1. Mn(SO<sub>4</sub>)<sub>2</sub> (manganese(IV) sulfate) in C2/m, No. 12: r²SCAN+U+rVV10 3d orbital population per Mn atom (occupied states) 4.8, Mn 3d-band center vs. VBM (occupied states) -3.93 eV, 3p orbital population per S atom (occupied states) 1.2, S 3p-band center vs. VBM (occupied states) -5.97 eV, 2p orbital population per O atom (occupied states) 4.8, O 2p-band center vs. VBM (occupied states) -2.86 eV
2. Sc<sub>3</sub>ZrZn<sub>2</sub> in P4/mmm, No. 123: r2SCAN meta-GGA 3d orbital population per Sc atom (occupied states) 2.0, DOS-weighted average of E − E<sub>F</sub> over occupied Sc 3d states -1.30 eV, 4d orbital population per Zr atom (occupied states) 3.2, DOS-weighted average of E − E<sub>F</sub> over occupied Zr 4d states -1.00 eV, 3d orbital population per Zn atom (occupied states) 9.9, DOS-weighted average of E − E<sub>F</sub> over occupied Zn 3d states -7.21 eV
3. Sr<sub>3</sub>V<sub>5</sub>O<sub>12</sub> in I4<sub>1</sub>/acd, No. 142: r²SCAN+U V–O nearest-neighbor distance 1.78 Å, Sr–O nearest-neighbor distance 2.47 Å
4. CeMn2Si2 in I4/mmm: r2SCAN meta-GGA Bader partial charge averaged over Ce sites 1.46 e, Bader partial charge averaged over Mn sites 0.33 e, Bader partial charge averaged over Si sites -1.07 e
5. BaSrCaBr<sub>6</sub> in P-31c, No. 163: r²SCAN+rVV10 abs(C<sub>Q</sub>) for Sr 8.73 MHz, highest zero-field quadrupole resonance frequency of the Sr nuclei 1.46 MHz, calcium electric field gradient (V<sub>zz</sub>) 0.036 ×10²¹ V/m², (V<sub>xx</sub> − V<sub>yy</sub>)/V<sub>zz</sub> at the Ca site 0.00, abs(C<sub>Q</sub>) for Ca 0.036 MHz, highest zero-field quadrupole resonance frequency of the Ca nuclei 0.008 MHz
6. ScCrF<sub>5</sub> in P2<sub>1</sub>/c, No. 14: r²SCAN+U hole effective density of states (Nv) at 300 K 8.5e+20 cm^-3, energy offset ΔE to the next same-spin valence band 0.00 eV
7. Y<sub>3</sub>SeS<sub>2</sub> in Immm, No. 71: r2SCAN meta-GGA selenium electric field gradient (V<sub>zz</sub>) -2.98 ×10²¹ V/m², (V<sub>xx</sub> − V<sub>yy</sub>)/V<sub>zz</sub> at the Se site 0.60, sulfur electric field gradient (V<sub>zz</sub>) 0.69 ×10²¹ V/m², (V<sub>xx</sub> − V<sub>yy</sub>)/V<sub>zz</sub> at the S site 0.35, abs(C<sub>Q</sub>) for S 1.16 MHz, highest zero-field quadrupole resonance frequency of the S nuclei 0.592 MHz
8. SrAg<sub>5</sub>Sn<sub>2</sub> in Immm, No. 71: r2SCAN meta-GGA free-carrier plasma frequency 4.92 eV, v<sub>F</sub>,rms 7.50 ×10⁵ m/s, electrical resistivity times electron MFP 16.1 ×10⁻¹⁶ Ω m², minimum plasma frequency 4.67 eV, ħω_p (max) 5.11 eV, resistivity × MFP along the best axis 14.7 ×10⁻¹⁶ Ω m²